compound & space group & system & functional & remark & result \\
\hline
MgVSiO$_4$ & Imma & - & Boltzmann equation in r²SCAN+U & without scattering by spins & lattice thermal conductivity anisotropy κ$_{max}$/κ$_{min}$ at 300 K (r2SCAN+U, BTE) 1.38; lattice thermal conductivity along the least conductive direction at 300 K (BTE, r2SCAN+U) 16.53 W/mK; isotropically averaged lattice contribution to the thermal conductivity at 300 K (DFT+U, r2SCAN functional) 19.5 W/mK \\
SrMnTh$_2$N$_5$ & I4/mcm & - & r2SCAN meta-GGA & - & maximum local magnetic moment 1.41 μ_B; magnetic polarization J 0.00 T; min(E$_{non}$-FM) − E$_{FM}$ -15 meV per magnetic atom \\
Ga2Se3 & C2/m & temperature: 900, bands: hse06, carriers: holes, doping: 19 & strained cells' stresses (r²SCAN+rVV10) & - & longitudinal modulus used as AMSET input 35 GPa \\
Ga$_3$Al$_3$O$_8$ & Cm & - & r2SCAN meta-GGA & - & computed minimum direct band gap 2.77 eV \\
Ti$_2$ReSi & Ama2 & (122) surface & DFT (PBEsol) & - & surface energy 2.44 J/m^2 \\
zinc-blende BP & F-43m & - & r²SCAN for the defects, against the other code's G0W0 band edges & - & p-type limit of E$_F$ − E$_V$(G0W0) -0.58 eV; n-type dopability limit E$_C$ − E$_F$ (E$_C$ from one-shot GW) -1.19 eV \\
CoGaAl$_2$ & Cmcm & - & r2SCAN meta-GGA & - & V/N 13.8 Å³/atom \\
Pd$_3$CuIn$_4$ & Im$\bar{3}$m & - & r2SCAN meta-GGA & - & V/N 17.2 Å³/atom \\
ZnAl$_5$Si & R3m & - & r2SCAN meta-GGA & - & computed band gap 0.00 eV \\
NaBi$_3$ & Cmmm & - & r²SCAN, for the best-conducting or the mean polarisation & above a zero of ε1 at 0.42 eV that is too damped to count & lowest plasmon excitation energy (polarization-averaged or polarized along the best-conducting direction) 12.30 eV \\
CaTiPd$_2$Bi$_2$ & I$\bar{4}$2d & temperature: 300 & Boltzmann equation in PET-MAD, on a structure that the potential relaxed and DFT didn't & - & orientationally averaged κ$_{ph}$ at T = 300 K from the BTE with MLIP force constants 2.60 W/mK; highest principal lattice thermal conductivity at 300 K from the Peierls–Boltzmann equation with a machine-learned force field 2.64 W/mK; smallest principal value of the MLIP-based BTE lattice thermal conductivity tensor at 300 K 2.50 W/mK; ratio of κ$_L$ along the most conductive direction to that along the least conductive at 300 K (Boltzmann transport, ML interatomic potential) 1.06; direction-averaged LTC in the isotopically pure limit at 300 K (MLP-based phonon BTE) 2.61 W/mK; average fractional linewidth Γ/ω at T = 300 K from the phonon BTE with an ML potential 1.20 % \\
Li$_3$TaTe$_4$ & P$\bar{4}$3m & - & r²SCAN+rVV10 & - & V/N 34.6 Å³/atom \\
NaNbSiO$_5$ & Pnma & - & r²SCAN with the gap of HSE06, with independent particles & - & Im(ñ) of the film at 193 nm 1.11; film n at 193 nm 2.32 \\
AlNbO3 & Pca21 & - & r2SCAN meta-GGA & - & energy relative to competing phases 38 meV/atom \\
MgIn3ON3 & Pmc21 & (100) surface & r²SCAN+rVV10 & - & surface energy 1.28 J/m^2 \\
TlIn8Pb2 & I4/mmm & - & r2SCAN meta-GGA & - & N(E$_F$) 0.46 per eV per atom \\
Sr2PtAs2 & Cmc21 & temperature: 600, bands: hse06, carriers: holes, doping: 19 & perturbation theory (r²SCAN) & - & electronic contribution to the dielectric constant as entered in AMSET 12.0 \\
GaAl$_7$N$_8$ & Cm & - & r2SCAN meta-GGA & - & BTE-calculated LTC along the a axis at 300 K using r2SCAN 124.96 W/mK; κ$_L$ along b at 300 K (r2SCAN, phonon BTE) 147.10 W/mK; phonon thermal conductivity along the c axis at 300 K from r2SCAN Boltzmann transport calculations 137.63 W/mK; mean free path above which phonons carry half of the heat at 300 K (Boltzmann transport, r²SCAN) 654.6 nm; κ$_L$ (avg., isotopically pure, 300 K, r2SCAN-BTE) 142.90 W/mK; relative weight of four-phonon processes in the scattering of heat-conducting phonons at 300 K (r2SCAN Boltzmann transport) 2.0 % \\
Sr$_4$Bi$_2$O & I4/mmm & (001) surface & r2SCAN meta-GGA & - & ionization potential 3.39 eV \\
Fe2CoAs2P4 & P-1 & wavelength: 248 & HSE06 hybrid DFT & - & n(248 nm, HSE06) 3.44; birefringence Δn (λ = 248 nm, HSE06 bands) 0.583 \\
NbZn$_2$Ga & P4$_2$/mmc & (111) surface & r2SCAN meta-GGA & - & surface energy 1.96 J/m^2 \\
MgCd3Si4As8 & P1 & - & HSEsol & - & net magnetic moment μ 0.00 μB/atom \\
MnFe2Ge2 & Pmma & - & r2SCAN meta-GGA & - & maximum local magnetic moment 3.51 μ_B; magnetic polarization J 0.00 T; magnitude of the spin polarisation P at the Fermi energy 0.00 %; min(E$_{non}$-FM) − E$_{FM}$ -28 meV per magnetic atom \\
K$_6$Mg$_3$As$_4$S$_{12}$ & I$\bar{4}$3d & (100) surface & r2SCAN meta-GGA & may be polar & surface energy 0.43 J/m^2 \\